{"formula": "Co4Pt5Ni4(101) surface", "sg": "I4/m", "case": "10.2 Å thick", "xc": "GGA-PBEsol", "surface energy γ [J m⁻²]": 2.67}